{"compound": "ordered Ba0.25Sr0.5Ca0.25Te", "space_group": "P2/m, monoclinic", "system": "(100) biaxial strain, ε = -0.5%", "method": "PET-OMAD-S+D3(BJ) (machine-learned potential)", "energy relative to the unstrained cell [meV/atom]": 0.304, "mean in-plane stress, positive in tension [GPa]": -0.283}
{"compound": "ZrGeO4", "space_group": "I41/amd", "system": "-0.5% biaxial strain in the (001) plane", "method": "PET-MAD-S 1.6 (machine-learned potential)", "energy relative to the unstrained cell [meV/atom]": 0.654, "mean in-plane stress, positive in tension [GPa]": -1.794}
{"compound": "Li3Sb", "space_group": "Fm-3m", "system": "+2% biaxial strain in the (001) plane", "method": "r2SCAN meta-GGA", "energy relative to the unstrained cell [meV/atom]": 2.194, "mean in-plane stress, positive in tension [GPa]": 0.914}
{"compound": "PbSn5Se6", "space_group": "C2/m", "system": "+3.6% shear strain between [001] and [010]", "method": "r2SCAN meta-GGA", "energy relative to the unstrained cell [meV/atom]": 3.560, "shear stress [GPa]": 1.151}
{"compound": "BeCdSeTe", "space_group": "Pmm2", "system": "+1.5% uniaxial strain along [001]", "method": "r2SCAN meta-GGA", "energy relative to the unstrained cell [meV/atom]": 0.912, "uniaxial stress, positive in tension [GPa]": 0.818}
{"compound": "SnPt2S4Se2", "space_group": "P3m1", "system": "+1.5% uniaxial strain along [1-100]", "method": "r2SCAN+D3(BJ)", "energy relative to the unstrained cell [meV/atom]": 2.082, "uniaxial stress, positive in tension [GPa]": 2.145}
{"compound": "Al1 B1 Ga3 P5", "space_group": "R3m, rhombohedral", "system": "-0.75% strain applied along the [11-20] axis", "method": "r2SCAN meta-GGA", "energy relative to the unstrained cell [meV/atom]": 0.487, "uniaxial stress, positive in tension [GPa]": -1.125}
{"compound": "C2 Cr1 N4 Nb4 V1", "space_group": "Cm, monoclinic", "system": "+3% (100) biaxial strain, out-of-plane dimension fixed", "method": "PET-OMAD-S (machine-learned potential)", "energy relative to the unstrained cell [meV/atom]": 41.14, "mean in-plane stress, positive in tension [GPa]": 20.37}
{"compound": "Al4 Mg1 Sr1", "space_group": "P6/mmm, hexagonal", "system": "+1% strain applied along the [11-20] axis", "method": "vdW-DF-cx", "remark": "doubtful: the k-mesh, or the interpolation on it, may be too coarse", "energy relative to the unstrained cell [meV/atom]": 0.202, "uniaxial stress, positive in tension [GPa]": 0.420}
{"compound": "Cu3Au-type HfIr3", "system": "[001]–[110] shear strain: +1.5%", "method": "PET-OMat-S (machine-learned potential)", "energy relative to the unstrained cell [meV/atom]": 2.205, "shear stress [GPa]": 3.014}
{"compound": "Al1 As1 B2 P2", "space_group": "I-4m2, tetragonal", "system": "(001) biaxial strain, ε = +1%", "method": "SCAN", "energy relative to the unstrained cell [meV/atom]": 2.279, "mean in-plane stress, positive in tension [GPa]": 2.466}
{"compound": "Al3 As1 P1 Sb1", "space_group": "P3m1, trigonal", "system": "(11-20) biaxial strain, ε = +2.4%", "method": "PET-OMat-S (machine-learned potential)", "energy relative to the unstrained cell [meV/atom]": 11.40, "mean in-plane stress, positive in tension [GPa]": 3.003}
{"compound": "epsilon-InSe", "system": "[1-100]–[0001] shear strain: +3.38%", "method": "vdW-DF2", "energy relative to the unstrained cell [meV/atom]": 0.690, "shear stress [GPa]": 0.184}
{"compound": "β-BeO", "system": "+0.5% strain applied along the [001] axis", "method": "r2SCAN-L", "energy relative to the unstrained cell [meV/atom]": 0.161, "uniaxial stress, positive in tension [GPa]": 2.073}
{"compound": "S2 Zr1", "space_group": "R-3m, rhombohedral", "system": "(0001) biaxial strain, ε = -3%", "method": "vdW-DF2", "energy relative to the unstrained cell [meV/atom]": 21.48, "mean in-plane stress, positive in tension [GPa]": -4.745}
{"compound": "rock-salt NaF", "system": "(111) biaxial strain, ε = +3%", "method": "PBEsol+D3", "energy relative to the unstrained cell [meV/atom]": 5.843, "mean in-plane stress, positive in tension [GPa]": 2.414}
{"compound": "Al1 F5 Mn1", "space_group": "Immm, orthorhombic", "system": "(100) biaxial strain, ε = +0.8%", "method": "CHGNet 0.3.0 (machine-learned potential)", "energy relative to the unstrained cell [meV/atom]": 0.848, "mean in-plane stress, positive in tension [GPa]": 1.281}
{"compound": "alpha-PbO2-type SnO2", "space_group": "Pbcn", "system": "+3.6% shear strain between [010] and [100]", "method": "MACE-MPA-0+D3(BJ) (machine-learned potential)", "energy relative to the unstrained cell [meV/atom]": 5.427, "shear stress [GPa]": 4.002}
{"compound": "Mg3BN3", "space_group": "P63/mmc", "system": "+1.5% biaxial strain in the (0001) plane", "method": "MS1", "energy relative to the unstrained cell [meV/atom]": 3.349, "mean in-plane stress, positive in tension [GPa]": 3.146}
{"compound": "ordered Ge0.25Si0.75", "space_group": "Pmmn, orthorhombic", "system": "(001) biaxial strain, ε = +3%", "method": "GFN1-xTB (tight binding)", "energy relative to the unstrained cell [meV/atom]": 14.49, "mean in-plane stress, positive in tension [GPa]": 3.280}
{"compound": "Pb3 S2 Se3 Sn2", "space_group": "R3m, rhombohedral", "system": "(11-20) biaxial strain, ε = -0.5%", "method": "r2SCAN+rVV10", "energy relative to the unstrained cell [meV/atom]": 0.429, "mean in-plane stress, positive in tension [GPa]": -0.519}
{"compound": "alpha-cristobalite SiO2", "space_group": "P41212, tetragonal", "system": "(100) biaxial strain, ε = -1%", "method": "BKS (force field)", "energy relative to the unstrained cell [meV/atom]": 0.488, "mean in-plane stress, positive in tension [GPa]": -0.626}
{"compound": "Hg1 In4 S1 Sb4", "space_group": "R3m, rhombohedral", "system": "-1% strain applied along the [1-100] axis", "method": "DFT (PBEsol)", "energy relative to the unstrained cell [meV/atom]": 0.431, "uniaxial stress, positive in tension [GPa]": -0.449}
{"compound": "Se2 Zr1", "space_group": "R-3m, rhombohedral", "system": "(0001) biaxial strain, ε = +0.75%", "method": "r2SCAN+D3(BJ)", "energy relative to the unstrained cell [meV/atom]": 1.171, "mean in-plane stress, positive in tension [GPa]": 0.981}
{"compound": "ordered Ga0.4Al0.6P0.8As0.2", "space_group": "Imm2, orthorhombic", "system": "(010) biaxial strain, ε = -2.4%", "method": "GFN1-xTB (tight binding)", "energy relative to the unstrained cell [meV/atom]": 11.08, "mean in-plane stress, positive in tension [GPa]": -3.445}
{"compound": "Ga2 In1 Se1 Te2", "space_group": "Cm, monoclinic", "system": "+3% (001) biaxial strain, out-of-plane dimension fixed", "method": "r2SCAN+rVV10", "energy relative to the unstrained cell [meV/atom]": 9.661, "mean in-plane stress, positive in tension [GPa]": 1.536}
{"compound": "delafossite CuAlO2", "space_group": "R-3m, rhombohedral", "system": "+1.6% strain applied along the [11-20] axis", "method": "r2SCAN+D4", "energy relative to the unstrained cell [meV/atom]": 2.236, "uniaxial stress, positive in tension [GPa]": 4.499}
{"compound": "In2Ga2As3Sb", "space_group": "P3m1", "system": "-0.5% biaxial strain in the (0001) plane", "method": "GFN1-xTB (tight binding)", "energy relative to the unstrained cell [meV/atom]": 0.372, "mean in-plane stress, positive in tension [GPa]": -0.463}
{"compound": "Ca1 O1", "space_group": "P63/mmc, hexagonal", "system": "(0001) biaxial strain, ε = +1.5%", "method": "rigid-ion Morse (force field)", "energy relative to the unstrained cell [meV/atom]": 4.472, "mean in-plane stress, positive in tension [GPa]": 3.394}
{"compound": "Ga2 In1 P3", "space_group": "Cmc21, orthorhombic", "system": "(100) biaxial strain, ε = +1.2%", "method": "GFN1-xTB (tight binding)", "energy relative to the unstrained cell [meV/atom]": 2.922, "mean in-plane stress, positive in tension [GPa]": 1.673}
{"compound": "ordered Zn0.2Cd0.8S0.4Se0.6", "space_group": "R3m, rhombohedral", "system": "(0001) biaxial strain, ε = -2%", "method": "r2SCAN+rVV10", "energy relative to the unstrained cell [meV/atom]": 5.893, "mean in-plane stress, positive in tension [GPa]": -1.857}
{"compound": "As3 Nb3 P1 Sb2 Ta3", "space_group": "C2, monoclinic", "system": "-2.25% (001) biaxial strain, out-of-plane dimension fixed", "method": "HSE06 hybrid DFT", "energy relative to the unstrained cell [meV/atom]": 26.72, "mean in-plane stress, positive in tension [GPa]": -11.11}